With hybrid DFT (HSE06), we obtain for Au on Si's site next to Ga on Si's site in diamond cubic Si in Fd-3m (charge 0, spin 1, about C3v symmetry, nucleus: Au with 3 Si at 2.42 Å and 1 Ga at 2.66 Å, part of the defect and with the most spin) (remark: transition-metal guests' couplings missed their lab check; the ground state is unsure; the orbital term is left out, and may be large) an isotropic part of the ¹⁹⁷Au hyperfine tensor of -50.0 MHz and an axial hyperfine constant b of the ¹⁹⁷Au nucleus (where A∥ = a + 2b) of -10.5 MHz.